DFT results

We ran rVV10 on Sn2GeSb6S3Te9 [Cm] and found that its energy of mixing from GeSb2STe3 and SnSb2STe3 in the R3m structure is -0.010 meV/atom.